{"compound": "SrPbTi₂O₆", "space_group": "Imm2", "system": "under uniaxial strain of +3% in the [001] direction", "method": "DFT (PBE)", "average electron effective mass [m_e]": 0.93}
{"compound": "InBN₂", "space_group": "R3m", "method": "DFT (PBE)", "average electron effective mass [m_e]": 0.15}
{"compound": "K₃TeF", "space_group": "Pm-3m", "system": "+1.2% biaxial strain parallel to (001)", "method": "PBE+D3(BJ)", "average electron effective mass [m_e]": 0.28}
{"compound": "lead scandium niobate", "space_group": "Amm2", "method": "DFT (PBE)", "average electron effective mass [m_e]": 1.12}
{"compound": "LiBiO3", "space_group": "R-3", "method": "DFT (PBE)", "average electron effective mass [m_e]": 0.37}
{"compound": "Ca₂PbZrO₆", "space_group": "Fm-3m", "method": "DFT (PBEsol)", "average electron effective mass [m_e]": 0.37}
{"compound": "W2SSe3", "space_group": "P3m1", "system": "-1.2% biaxial strain in the (0001) plane", "method": "rev-vdW-DF2", "average electron effective mass [m_e]": 0.46}
{"compound": "moschelite (mercurous iodide)", "system": "1 GPa", "method": "vdW-DF-cx", "average electron effective mass [m_e]": 0.18}